Simulation summary

formula & symmetry & case & theory & result \\
\hline
LaSi2TaO8 & I-4m2 & at 5 GPa & DFT-PBEsol & mean atomic volume 11 A^3/atom \\
BaSrTe2O6 & Pm & (001)-plane biaxial strain: +2% & DFT (LDA) & longest O–neighbour distance in the first coordination sphere 1.908 Å; lattice strain Δd/d0 of the (001) planes -1.419 % \\
Fe7Pd intermetallic & Cmmm & - & PET-OMat-S (machine-learned potential) & E_f 0.0 eV atom⁻¹ \\
Cd2SSe & P3m1 & -1.5% [0001] uniaxial strain & DFT-PBE & strain-induced change in total energy 1.276 meV per atom; uniaxial stress (+ tensile, − compressive) -0.862 GPa \\